DFT results

Q: What does PBEsol, quasi-harmonic to first order give for DyWN2 (C2/m)?
A: The direction-averaged linear CTE at 300 K from PBEsol is 5.8 ppm/K, the PBEsol mean coefficient of linear thermal expansion (CLTE) between 300 and 1000 K is 7.0 ppm/K and the PBEsol Grüneisen parameter γ at 300 K is 1.62.

Task: estimate the PBEsol, quasi-harmonic to first order result for DyNbN2 (P6_3/mmc).
Answer: direction-averaged linear CTE at 300 K from PBEsol 5.3 ppm/K, PBEsol mean coefficient of linear thermal expansion (CLTE) between 300 and 1000 K 6.4 ppm/K and PBEsol Grüneisen parameter γ at 300 K 1.50

Task: estimate the PBEsol, quasi-harmonic to first order result for BeSi2As2 (I-4m2).
Answer: direction-averaged linear CTE at 300 K from PBEsol 3.9 ppm/K, PBEsol mean coefficient of linear thermal expansion (CLTE) between 300 and 1000 K 5.2 ppm/K and PBEsol Grüneisen parameter γ at 300 K 0.56

Q: What does PBEsol, quasi-harmonic to first order give for Th3SiC (Cmcm)?
A: The direction-averaged linear CTE at 300 K from PBEsol is 7.3 ppm/K, the PBEsol mean coefficient of linear thermal expansion (CLTE) between 300 and 1000 K is 7.9 ppm/K and the PBEsol Grüneisen parameter γ at 300 K is 1.18.

Q: What does PBEsol, quasi-harmonic to first order give for LaNi2P2 (I4/mmm)?
A: The direction-averaged linear CTE at 300 K from PBEsol is 14.9 ppm/K, the PBEsol mean coefficient of linear thermal expansion (CLTE) between 300 and 1000 K is 15.9 ppm/K, the PBEsol Grüneisen parameter γ at 300 K is 2.23 and the PBEsol thermal pressure coefficient at 300 K is 5.72 MPa/K.

Q: What does PBEsol, quasi-harmonic to first order give for TiRh6Ir3 (C2/m)?
A: The direction-averaged linear CTE at 300 K from PBEsol is 7.7 ppm/K, the PBEsol mean coefficient of linear thermal expansion (CLTE) between 300 and 1000 K is 8.2 ppm/K, the PBEsol Grüneisen parameter γ at 300 K is 2.38 and the PBEsol thermal pressure coefficient at 300 K is 6.95 MPa/K.

Q: What does PBEsol, quasi-harmonic to first order give for Y3Tc (Pnma)?
A: The direction-averaged linear CTE at 300 K from PBEsol is 8.7 ppm/K, the PBEsol mean coefficient of linear thermal expansion (CLTE) between 300 and 1000 K is 9.1 ppm/K, the PBEsol Grüneisen parameter γ at 300 K is 1.03 and the PBEsol thermal pressure coefficient at 300 K is 1.63 MPa/K.

Q: What does PBEsol, quasi-harmonic to first order give for NbW3 (P4/mmm)?
A: The direction-averaged linear CTE at 300 K from PBEsol is 4.6 ppm/K, the PBEsol mean coefficient of linear thermal expansion (CLTE) between 300 and 1000 K is 4.8 ppm/K and the PBEsol Grüneisen parameter γ at 300 K is 1.59.

Task: estimate the PBEsol, quasi-harmonic to first order result for ScNb4GaSi3 (P-1).
Answer: direction-averaged linear CTE at 300 K from PBEsol 7.0 ppm/K, PBEsol mean coefficient of linear thermal expansion (CLTE) between 300 and 1000 K 7.7 ppm/K, PBEsol Grüneisen parameter γ at 300 K 1.55 and PBEsol thermal pressure coefficient at 300 K 3.52 MPa/K

Task: estimate the PBEsol, quasi-harmonic to first order result for HoAl2 (Fd-3m).
Answer: direction-averaged linear CTE at 300 K from PBEsol 11.3 ppm/K, PBEsol mean coefficient of linear thermal expansion (CLTE) between 300 and 1000 K 12.1 ppm/K and PBEsol Grüneisen parameter γ at 300 K 1.46

Q: What does PBEsol, quasi-harmonic to first order give for InMo3Te3 (P6_3/m)?
A: The direction-averaged linear CTE at 300 K from PBEsol is 21.0 ppm/K, the PBEsol Grüneisen parameter γ at 300 K is 1.30 and the PBEsol thermal pressure coefficient at 300 K is 2.10 MPa/K.

Task: estimate the PBEsol, quasi-harmonic to first order result for HfW3N (P4/nmm).
Answer: direction-averaged linear CTE at 300 K from PBEsol 5.1 ppm/K, PBEsol mean coefficient of linear thermal expansion (CLTE) between 300 and 1000 K 5.6 ppm/K, PBEsol Grüneisen parameter γ at 300 K 1.75 and PBEsol thermal pressure coefficient at 300 K 4.58 MPa/K

Task: estimate the PBEsol, quasi-harmonic to first order result for TiTaH4 (I4_1/amd).
Answer: direction-averaged linear CTE at 300 K from PBEsol 5.2 ppm/K, PBEsol mean coefficient of linear thermal expansion (CLTE) between 300 and 1000 K 9.4 ppm/K, PBEsol Grüneisen parameter γ at 300 K 1.20 and PBEsol thermal pressure coefficient at 300 K 2.56 MPa/K

Task: estimate the PBEsol, quasi-harmonic to first order result for SrLaNi4P4 (P4/nmm).
Answer: direction-averaged linear CTE at 300 K from PBEsol 19.4 ppm/K, PBEsol Grüneisen parameter γ at 300 K 2.25 and PBEsol thermal pressure coefficient at 300 K 5.74 MPa/K

Q: What does PBEsol, quasi-harmonic to first order give for NiTi2S4 (Fd-3m)?
A: The direction-averaged linear CTE at 300 K from PBEsol is 7.8 ppm/K, the PBEsol mean coefficient of linear thermal expansion (CLTE) between 300 and 1000 K is 9.0 ppm/K, the PBEsol Grüneisen parameter γ at 300 K is 1.23 and the PBEsol thermal pressure coefficient at 300 K is 2.73 MPa/K.

Q: What does PBEsol, quasi-harmonic to first order give for ThVB4 (Cmmm)?
A: The direction-averaged linear CTE at 300 K from PBEsol is 5.0 ppm/K, the PBEsol mean coefficient of linear thermal expansion (CLTE) between 300 and 1000 K is 6.6 ppm/K, the PBEsol Grüneisen parameter γ at 300 K is 1.27 and the PBEsol thermal pressure coefficient at 300 K is 3.30 MPa/K.

Task: estimate the PBEsol, quasi-harmonic to first order result for CaSeO2 (P1).
Answer: direction-averaged linear CTE at 300 K from PBEsol 21.1 ppm/K and PBEsol Grüneisen parameter γ at 300 K 0.95

Q: What does PBEsol, quasi-harmonic to first order give for NaMgSb (P4/nmm)?
A: The direction-averaged linear CTE at 300 K from PBEsol is 25.2 ppm/K, the PBEsol Grüneisen parameter γ at 300 K is 1.44 and the PBEsol thermal pressure coefficient at 300 K is 2.10 MPa/K.

Q: What does PBEsol, quasi-harmonic to first order give for ScAlSi (Cmcm)?
A: The direction-averaged linear CTE at 300 K from PBEsol is 11.2 ppm/K, the PBEsol mean coefficient of linear thermal expansion (CLTE) between 300 and 1000 K is 12.3 ppm/K and the PBEsol Grüneisen parameter γ at 300 K is 1.55.

Task: estimate the PBEsol, quasi-harmonic to first order result for Mg3Ir4Ge (Im-3m).
Answer: direction-averaged linear CTE at 300 K from PBEsol 10.2 ppm/K, PBEsol mean coefficient of linear thermal expansion (CLTE) between 300 and 1000 K 10.9 ppm/K, PBEsol Grüneisen parameter γ at 300 K 2.12 and PBEsol thermal pressure coefficient at 300 K 5.67 MPa/K

Task: estimate the PBEsol, quasi-harmonic to first order result for LaBC5 (Amm2).
Answer: direction-averaged linear CTE at 300 K from PBEsol 5.3 ppm/K, PBEsol mean coefficient of linear thermal expansion (CLTE) between 300 and 1000 K 6.5 ppm/K and PBEsol Grüneisen parameter γ at 300 K 1.14

Task: estimate the PBEsol, quasi-harmonic to first order result for hexagonal Laves phase MgIr2.
Answer: direction-averaged linear CTE at 300 K from PBEsol 7.1 ppm/K, PBEsol mean coefficient of linear thermal expansion (CLTE) between 300 and 1000 K 7.5 ppm/K, PBEsol Grüneisen parameter γ at 300 K 1.83 and PBEsol thermal pressure coefficient at 300 K 4.56 MPa/K

Q: What does PBEsol, quasi-harmonic to first order give for Tc3As7 (Im-3m)?
A: The direction-averaged linear CTE at 300 K from PBEsol is 7.2 ppm/K, the PBEsol mean coefficient of linear thermal expansion (CLTE) between 300 and 1000 K is 7.7 ppm/K, the PBEsol Grüneisen parameter γ at 300 K is 1.48 and the PBEsol thermal pressure coefficient at 300 K is 3.50 MPa/K.

Q: What does PBEsol, quasi-harmonic to first order give for D022 TiAl3 (I4/mmm)?
A: The direction-averaged linear CTE at 300 K from PBEsol is 11.0 ppm/K, the PBEsol mean coefficient of linear thermal expansion (CLTE) between 300 and 1000 K is 12.1 ppm/K and the PBEsol Grüneisen parameter γ at 300 K is 1.52.
In experiments on it, the linear thermal expansion coefficient is 13.5 10⁻⁶/K.

Q: What does PBEsol, quasi-harmonic to first order give for AlGe3Si6 (I-4m2)?
A: The direction-averaged linear CTE at 300 K from PBEsol is 2.7 ppm/K, the PBEsol mean coefficient of linear thermal expansion (CLTE) between 300 and 1000 K is 3.6 ppm/K, the PBEsol Grüneisen parameter γ at 300 K is 0.38, the coefficient of linear thermal expansion parallel to the a axis at 300 K calculated with PBEsol is 2.6 ppm/K, the α_b (300 K, PBEsol) is 2.6 ppm/K and the α_c (300 K, PBEsol) is 2.8 ppm/K.

Q: What does PBEsol, quasi-harmonic to first order give for Mg3Rh5 (Im-3m)?
A: The direction-averaged linear CTE at 300 K from PBEsol is 11.8 ppm/K, the PBEsol mean coefficient of linear thermal expansion (CLTE) between 300 and 1000 K is 12.6 ppm/K, the PBEsol Grüneisen parameter γ at 300 K is 2.04 and the PBEsol thermal pressure coefficient at 300 K is 5.60 MPa/K.

Task: estimate the PBEsol, quasi-harmonic to first order result for Mo3P5 (P-6m2).
Answer: direction-averaged linear CTE at 300 K from PBEsol 4.6 ppm/K, PBEsol mean coefficient of linear thermal expansion (CLTE) between 300 and 1000 K 5.3 ppm/K, PBEsol Grüneisen parameter γ at 300 K 0.99 and PBEsol thermal pressure coefficient at 300 K 2.18 MPa/K

Task: estimate the PBEsol, quasi-harmonic to first order result for YbAg2Si2 (I4/mmm).
Answer: direction-averaged linear CTE at 300 K from PBEsol 14.0 ppm/K, PBEsol mean coefficient of linear thermal expansion (CLTE) between 300 and 1000 K 14.8 ppm/K and PBEsol Grüneisen parameter γ at 300 K 1.85

Task: estimate the PBEsol, quasi-harmonic to first order result for Th3Si2 (P4/mbm).
Answer: direction-averaged linear CTE at 300 K from PBEsol 7.4 ppm/K, PBEsol mean coefficient of linear thermal expansion (CLTE) between 300 and 1000 K 8.0 ppm/K and PBEsol Grüneisen parameter γ at 300 K 1.34

Q: What does PBEsol, quasi-harmonic to first order give for LuNiB4 (Cmmm)?
A: The direction-averaged linear CTE at 300 K from PBEsol is 7.4 ppm/K, the PBEsol mean coefficient of linear thermal expansion (CLTE) between 300 and 1000 K is 9.3 ppm/K, the PBEsol Grüneisen parameter γ at 300 K is 1.49 and the PBEsol thermal pressure coefficient at 300 K is 4.59 MPa/K.

Q: What does PBEsol, quasi-harmonic to first order give for zinc selenide?
A: The direction-averaged linear CTE at 300 K from PBEsol is 7.4 ppm/K, the PBEsol mean coefficient of linear thermal expansion (CLTE) between 300 and 1000 K is 8.0 ppm/K and the PBEsol Grüneisen parameter γ at 300 K is 0.82.
Experiment gives it a linear thermal expansion coefficient of 7 10⁻⁶/K (300 K) and a Grüneisen parameter of 0.75 (high-temperature value, thermal expansion).

Task: estimate the PBEsol, quasi-harmonic to first order result for LiSrBi (P4/nmm).
Answer: direction-averaged linear CTE at 300 K from PBEsol 20.1 ppm/K and PBEsol Grüneisen parameter γ at 300 K 1.36